TlScI$_4$ [C2/m, No. 12]; r²SCAN+rVV10 shifted to the HSE06 gap; long-wavelength limit of the optical refractive index n$_∞$ 2.28; clamped-ion dielectric permittivity ε(∞) 5.18; refractive index at 589 nm 2.47; birefringence in the long-wavelength limit 0.201; birefringence at a wavelength of 589 nm 0.317; photon energy at which the direct absorption coefficient reaches 1 μm⁻¹ 2.50 eV
MgCd$_5$As$_2$Cl$_6$ [P$\bar{3}$m1, No. 164]; r²SCAN+rVV10 shifted to the HSE06 gap; long-wavelength limit of the optical refractive index n$_∞$ 2.15; clamped-ion dielectric permittivity ε(∞) 4.61; refractive index at 589 nm 2.26; birefringence in the long-wavelength limit 0.070; birefringence at a wavelength of 589 nm 0.075; Abbe number V$_d$ 12
Hg$_3$Tl$_2$S$_2$ [Cmmm, No. 65]; r²SCAN+rVV10 shifted to the HSE06 gap; long-wavelength limit of the optical refractive index n$_∞$ 3.17; clamped-ion dielectric permittivity ε(∞) 10.1; refractive index at 589 nm 4.37; birefringence in the long-wavelength limit 0.571; birefringence at a wavelength of 589 nm 1.409; photon energy at which the direct absorption coefficient reaches 1 μm⁻¹ 1.72 eV
C$_6$H$_{12}$N$_2$O$_4$Pd [P$\bar{1}$, No. 2]; r²SCAN+rVV10 shifted to the HSE06 gap; long-wavelength limit of the optical refractive index n$_∞$ 1.72; clamped-ion dielectric permittivity ε(∞) 2.96; refractive index at 589 nm 1.75; birefringence in the long-wavelength limit 0.203; birefringence at a wavelength of 589 nm 0.224; Abbe number V$_d$ 39
Cs$_2$SiBr$_6$ [Fm$\bar{3}$m, No. 225]; r²SCAN+rVV10 shifted to the HSE06 gap; long-wavelength limit of the optical refractive index n$_∞$ 1.87; clamped-ion dielectric permittivity ε(∞) 3.49; refractive index at 589 nm 1.91; photon energy at which the direct absorption coefficient reaches 1 μm⁻¹ 3.23 eV; computed excess of the optical onset over the energy gap 0.53 eV; photon energy at which the direct absorption coefficient reaches 10 μm⁻¹ 6.38 eV
K$_5$SnBi$_3$ [P2$_1$/c, No. 14]; r²SCAN+rVV10 shifted to the HSE06 gap; long-wavelength limit of the optical refractive index n$_∞$ 3.18; clamped-ion dielectric permittivity ε(∞) 10.1; refractive index at 589 nm 3.16; birefringence in the long-wavelength limit 0.044; birefringence at a wavelength of 589 nm 0.481; photon energy at which the direct absorption coefficient reaches 1 μm⁻¹ 0.66 eV
Ba$_3$Ge$_4$P$_6$ [P2$_1$/m, No. 11]; r²SCAN+rVV10 shifted to the HSE06 gap; long-wavelength limit of the optical refractive index n$_∞$ 3.08; clamped-ion dielectric permittivity ε(∞) 9.51; refractive index at 589 nm 3.66; birefringence in the long-wavelength limit 0.139; birefringence at a wavelength of 589 nm 0.067; photon energy at which the direct absorption coefficient reaches 1 μm⁻¹ 1.86 eV
Li$_4$I$_2$BrCl [Pmn2$_1$, No. 31]; r²SCAN+rVV10 shifted to the HSE06 gap; long-wavelength limit of the optical refractive index n$_∞$ 1.75; clamped-ion dielectric permittivity ε(∞) 3.05; refractive index at 589 nm 1.78; birefringence in the long-wavelength limit 0.013; birefringence at a wavelength of 589 nm 0.015; Abbe number V$_d$ 33
Li$_2$Ni$_3$TeO$_8$ [C2/m, No. 12]; r²SCAN+U shifted to the HSE06 gap; long-wavelength limit of the optical refractive index n$_∞$ 2.17; clamped-ion dielectric permittivity ε(∞) 4.71; refractive index at 589 nm 2.58; birefringence in the long-wavelength limit 0.166; birefringence at a wavelength of 589 nm 0.630; photon energy at which the direct absorption coefficient reaches 1 μm⁻¹ 2.07 eV
Tl$_3$ZrF$_7$ [R3m, No. 160]; r²SCAN shifted to the HSE06 gap; long-wavelength limit of the optical refractive index n$_∞$ 1.78; clamped-ion dielectric permittivity ε(∞) 3.17; refractive index at 589 nm 1.82; birefringence in the long-wavelength limit 0.051; birefringence at a wavelength of 589 nm 0.063; Abbe number V$_d$ 28
Fr$_2$PbBr$_2$Cl$_2$ [I4/mmm, No. 139]; r²SCAN+rVV10 shifted to the HSE06 gap; long-wavelength limit of the optical refractive index n$_∞$ 1.85; clamped-ion dielectric permittivity ε(∞) 3.44; refractive index at 589 nm 1.92; birefringence in the long-wavelength limit 0.023; birefringence at a wavelength of 589 nm 0.012; Abbe number V$_d$ 15
Rb$_2$Pu$_3$O$_8$(SeO$_3$)$_2$ [P$\bar{1}$, No. 2]; r²SCAN shifted to the HSE06 gap; long-wavelength limit of the optical refractive index n$_∞$ 1.89; clamped-ion dielectric permittivity ε(∞) 3.56; refractive index at 589 nm 1.96; birefringence in the long-wavelength limit 0.107; birefringence at a wavelength of 589 nm 0.132; Abbe number V$_d$ 11
CaFe2O4-type BaDy$_2$S$_4$; r²SCAN+rVV10 shifted to the HSE06 gap; long-wavelength limit of the optical refractive index n$_∞$ 2.35; clamped-ion dielectric permittivity ε(∞) 5.52; refractive index at 589 nm 2.47; birefringence in the long-wavelength limit 0.049; birefringence at a wavelength of 589 nm 0.062; photon energy at which the direct absorption coefficient reaches 1 μm⁻¹ 3.38 eV
Ba$_4$NiTc$_2$O$_{12}$ [R$\bar{3}$m, No. 166]; r²SCAN+U shifted to the HSE06 gap; long-wavelength limit of the optical refractive index n$_∞$ 2.52; clamped-ion dielectric permittivity ε(∞) 6.34; refractive index at 589 nm 2.84; birefringence in the long-wavelength limit 0.014; birefringence at a wavelength of 589 nm 0.001; photon energy at which the direct absorption coefficient reaches 1 μm⁻¹ 2.46 eV
TaO(AsO$_4$) [Pnma, No. 62]; r²SCAN shifted to the HSE06 gap; long-wavelength limit of the optical refractive index n$_∞$ 1.81; clamped-ion dielectric permittivity ε(∞) 3.28; refractive index at 589 nm 1.85; birefringence in the long-wavelength limit 0.067; birefringence at a wavelength of 589 nm 0.078; Abbe number V$_d$ 31
SrCaPo$_2$ [R$\bar{3}$m, No. 166]; r²SCAN+rVV10 shifted to the HSE06 gap; long-wavelength limit of the optical refractive index n$_∞$ 2.60; clamped-ion dielectric permittivity ε(∞) 6.78; refractive index at 589 nm 2.93; birefringence in the long-wavelength limit 0.004; birefringence at a wavelength of 589 nm 0.009; photon energy at which the direct absorption coefficient reaches 1 μm⁻¹ 2.47 eV
SrBe$_2$F$_6$ [C2/c, No. 15]; r²SCAN shifted to the HSE06 gap; long-wavelength limit of the optical refractive index n$_∞$ 1.42; clamped-ion dielectric permittivity ε(∞) 2.00; refractive index at 589 nm 1.42; birefringence in the long-wavelength limit 0.004; birefringence at a wavelength of 589 nm 0.004; Abbe number V$_d$ 130
C13H8Br2O [Ccc2]; r²SCAN+rVV10 shifted to the HSE06 gap; long-wavelength limit of the optical refractive index n$_∞$ 1.88; clamped-ion dielectric permittivity ε(∞) 3.53; refractive index at 589 nm 1.95; birefringence in the long-wavelength limit 0.482; birefringence at a wavelength of 589 nm 0.577; Abbe number V$_d$ 15
Cs$_2$RbH$_3$ [I4/mmm, No. 139]; r²SCAN+rVV10 shifted to the HSE06 gap; long-wavelength limit of the optical refractive index n$_∞$ 1.68; clamped-ion dielectric permittivity ε(∞) 2.82; refractive index at 589 nm 1.74; birefringence in the long-wavelength limit 0.004; birefringence at a wavelength of 589 nm 0.005; Abbe number V$_d$ 15
Rb$_2$RhBr$_2$F$_4$ [I4/mmm, No. 139]; r²SCAN shifted to the HSE06 gap; long-wavelength limit of the optical refractive index n$_∞$ 1.82; clamped-ion dielectric permittivity ε(∞) 3.30; refractive index at 589 nm 1.90; birefringence in the long-wavelength limit 0.377; birefringence at a wavelength of 589 nm 0.477; photon energy at which the direct absorption coefficient reaches 1 μm⁻¹ 3.66 eV
Rb$_3$NaAu$_2$As$_2$ [Pm, No. 6]; r²SCAN+rVV10 shifted to the HSE06 gap; long-wavelength limit of the optical refractive index n$_∞$ 2.73; clamped-ion dielectric permittivity ε(∞) 7.45; refractive index at 589 nm 3.63; birefringence in the long-wavelength limit 0.624; birefringence at a wavelength of 589 nm 1.525; photon energy at which the direct absorption coefficient reaches 1 μm⁻¹ 1.70 eV
Ti$_2$N$_2$BrCl [Pmm2, No. 25]; r²SCAN+rVV10 shifted to the HSE06 gap; long-wavelength limit of the optical refractive index n$_∞$ 2.65; clamped-ion dielectric permittivity ε(∞) 7.04; refractive index at 589 nm 2.81; birefringence in the long-wavelength limit 0.553; birefringence at a wavelength of 589 nm 0.736; photon energy at which the direct absorption coefficient reaches 1 μm⁻¹ 1.60 eV
UWO$_5$ [P222$_1$, No. 17]; r²SCAN+U shifted to the HSE06 gap; long-wavelength limit of the optical refractive index n$_∞$ 2.44; clamped-ion dielectric permittivity ε(∞) 5.95; refractive index at 589 nm 2.19; birefringence in the long-wavelength limit 0.240; birefringence at a wavelength of 589 nm 0.552; photon energy at which the direct absorption coefficient reaches 1 μm⁻¹ 1.17 eV
Zn$_2$Ni$_3$O$_8$ [C2/m, No. 12]; r²SCAN+U shifted to the HSE06 gap; long-wavelength limit of the optical refractive index n$_∞$ 2.78; clamped-ion dielectric permittivity ε(∞) 7.72; refractive index at 589 nm 3.13; birefringence in the long-wavelength limit 0.211; birefringence at a wavelength of 589 nm 0.315; photon energy at which the direct absorption coefficient reaches 1 μm⁻¹ 2.62 eV
Cs2KCo(CN)6 [P21/c]; r²SCAN shifted to the HSE06 gap; long-wavelength limit of the optical refractive index n$_∞$ 1.57; clamped-ion dielectric permittivity ε(∞) 2.47; refractive index at 589 nm 1.59; birefringence in the long-wavelength limit 0.006; birefringence at a wavelength of 589 nm 0.006; Abbe number V$_d$ 53
C$_{22}$H$_{30}$O$_6$S$_2$ [P$\bar{1}$, No. 2]; r²SCAN+rVV10 shifted to the HSE06 gap; long-wavelength limit of the optical refractive index n$_∞$ 1.76; clamped-ion dielectric permittivity ε(∞) 3.11; refractive index at 589 nm 1.87; birefringence in the long-wavelength limit 0.320; birefringence at a wavelength of 589 nm 0.537; photon energy at which the direct absorption coefficient reaches 1 μm⁻¹ 2.78 eV
Ba$_2$ZnZrSe$_5$ [Cmc2$_1$, No. 36]; r²SCAN+rVV10 shifted to the HSE06 gap; long-wavelength limit of the optical refractive index n$_∞$ 2.64; clamped-ion dielectric permittivity ε(∞) 6.96; refractive index at 589 nm 2.98; birefringence in the long-wavelength limit 0.187; birefringence at a wavelength of 589 nm 0.356; photon energy at which the direct absorption coefficient reaches 1 μm⁻¹ 1.71 eV
KSrVSe$_4$ [P2$_1$/m, No. 11]; r²SCAN+rVV10 shifted to the HSE06 gap; long-wavelength limit of the optical refractive index n$_∞$ 2.51; clamped-ion dielectric permittivity ε(∞) 6.31; refractive index at 589 nm 3.18; birefringence in the long-wavelength limit 0.141; birefringence at a wavelength of 589 nm 0.613; photon energy at which the direct absorption coefficient reaches 1 μm⁻¹ 2.13 eV
La$_3$ONSe$_2$ [C2/m, No. 12]; r²SCAN shifted to the HSE06 gap; long-wavelength limit of the optical refractive index n$_∞$ 2.42; clamped-ion dielectric permittivity ε(∞) 5.87; refractive index at 589 nm 2.57; birefringence in the long-wavelength limit 0.056; birefringence at a wavelength of 589 nm 0.054; Abbe number V$_d$ 12
KPdPuS$_3$ [Cmcm, No. 63]; r²SCAN shifted to the HSE06 gap; long-wavelength limit of the optical refractive index n$_∞$ 3.03; clamped-ion dielectric permittivity ε(∞) 9.16; refractive index at 589 nm 2.64; birefringence in the long-wavelength limit 1.074; birefringence at a wavelength of 589 nm 0.388; photon energy at which the direct absorption coefficient reaches 1 μm⁻¹ 1.42 eV
CoGa$_2$IO$_8$ [Cmmm, No. 65]; r²SCAN shifted to the HSE06 gap; long-wavelength limit of the optical refractive index n$_∞$ 2.18; clamped-ion dielectric permittivity ε(∞) 4.74; refractive index at 589 nm 2.27; birefringence in the long-wavelength limit 0.238; birefringence at a wavelength of 589 nm 0.257; photon energy at which the direct absorption coefficient reaches 1 μm⁻¹ 2.75 eV
C$_{12}$H$_{10}$Cu$_2$N$_4$O$_8$ [P2$_1$/c, No. 14]; r²SCAN+rVV10 shifted to the HSE06 gap; long-wavelength limit of the optical refractive index n$_∞$ 1.80; clamped-ion dielectric permittivity ε(∞) 3.23; refractive index at 589 nm 1.85; birefringence in the long-wavelength limit 0.172; birefringence at a wavelength of 589 nm 0.195; Abbe number V$_d$ 18